gas-phase reaction e + CHFClI → CHFI + Cl⁺ + 2e | PBE0-D3(BJ)//ωB97X-D3(BJ) | thermodynamic threshold (T = 0 K): 16.33 eV
isolated neutral Li–Br atom pair, ΔE = E_pair − ΣE_atom, lowest electronic state identified | scalar-relativistic CCSD(T) (remark: not checked against measurements) | pair potential V(r) at r = 0.1 Å: 7369.5 eV | pair potential V(r) at r = 0.2 Å: 2117.0 eV | pair potential V(r) at r = 0.25 Å: 1323.6 eV | pair potential V(r) at r = 0.3 Å: 892.8 eV | pair potential V(r) at r = 0.35 Å: 637.6 eV | pair potential V(r) at r = 0.4 Å: 470.6 eV
isolated neutral B–Cs atom pair, b = 0 trajectory on the lowest electronic state found, as a function of relative translational energy | scalar-relativistic MP2 (remark: not checked against measurements) | distance of closest approach r0 at E = 3000 eV: 0.2601 Å
HBr on a distorted clean cubic TaN(100) surface, coverage 0.65 per nm², reacted: split into Br (on Ta) and H (on Ta), 1 Br-H bond opened | vdW-DF2 (remark: the same calculation in r2SCAN+rVV10 missed its lab check; the clean slab has a lower form in this method; the thin slab distorts; the surface is metastable, as it has a lower form) | reactive chemisorption energy, gas-phase reference (negative = exothermic): -2.70 eV
O-vacancy defect near the interface of an amorphous Al2O3 film on amorphous InGa3Zn2O8, with the Fermi level at the a-InGa3Zn2O8 VBM and O2 molecules as reference state, 5.2 Å into a-Al2O3 from interface 1, 4 aluminum neighbors | HSE06 (remark: one site in one model; a lower structure may be missing; not checked against measurements) | defect formation energy E_f for q = +2: -0.81 eV
Bi substituting for S in free-standing monolayer 2H-MoS2 | HSE06 (remark: such sites, shapes and spins missed their lab check) | overall spin moment when the charge is -1: 0.0 μ_B | shortest Bi–Mo bond length, charge state -1: 2.82 Å | net atomic charge of Bi from Bader analysis, charge state -1: 0.25 e
amorphous oxide with a metal composition of In:Ga:Zn = 1:2:1, Zn atom (with a share of the trapped electrons; neighbours O at 1.97, 2.02 and 2.22 Å; nearest metal Ga at 2.44 Å; 2.02 Å from the defect) at an O vacancy holding one H (charge -1; as H on metal; the missing O was bonded to 3 Ga; nearest metals Ga at 1.4 Å, Zn at 2.0 Å, Ga at 2.3 Å, Zn at 3.0 Å and Ga at 3.2 Å) | r2SCAN ΔSCF (remark: not checked against measurements; a learned potential made the glass; metals trap two of the electrons, and in HSE06 such forms are almost never as stable as charge +1; without the cell's charged background, about 0.2 eV higher per unit of positive charge) | Zn 2p binding energy relative to the average for zinc in the defect-free film: 0.10 eV
the gas-phase dissociative ionization e⁻ + MoCpH(CO)2 → MoCpH(CO)⁺ + CO + 2 e⁻ | ωB97M-V//ωB97X-D3(BJ) (remark: not checked against measurements; far from the other functionals; a ground state's spin is unsure) | thermodynamic threshold (T = 0 K): 8.57 eV